DFT results

Within DFT-r2SCAN, the 193Ir Mössbauer spectrum of CdCuIrH6 (C2) is found to have an isomer shift against Ir metal (Ir) of 0.15 mm/s.
Within r²SCAN+rVV10, PbAc2At2 (R-3m) is found to have a nearest neighbours (Ac–Pb) of 3.35 Å and a nearest neighbours (Ac–At) of 3.53 Å.